{"compound": "orthorhombic perovskite O3PbZr", "space_group": "Pbam", "system": "interstitial platinum", "method": "r2SCAN", "remark": "this charge state isn't settled", "Bader charge of the Pt atom (defect charge +5) [e]": 0.84}